First-principles data

Calculations on the reaction Hf(acac)3* + F* → Hf vacancy + HfF(acac)3(g) at a top Hf atom (originally bonded to already come out onto the surface, 6.3 Å from its site, and has 6 F) on m-HfO2(-111) fluorinated to 18.3 F per nm² (1.31 nm² supercell with the surface rebuilt) with RPBE//r²SCAN+rVV10 (remark: not checked against measurements; crowded by its periodic images; the surface has many rebuilt forms, and lower ones may exist; the surface is metastable, as it has a lower form) yield an E_des(etch product) of 0.31 eV. Calculations on anti-CdI2-type Ti2O (P-3m1) with optB88-vdW//rev-vdW-DF2 (remark: not checked against measurements) yield a ΔG_f(200 °C) from Ti(s) and O2(g, 1 bar), harmonic approximation of -1.802 eV atom⁻¹, a ΔG_f(300 °C) from Ti(s) and O2(g, 1 bar), harmonic approximation of -1.767 eV atom⁻¹ and a ΔG_f(400 °C) from Ti(s) and O2(g, 1 bar), harmonic approximation of -1.732 eV atom⁻¹.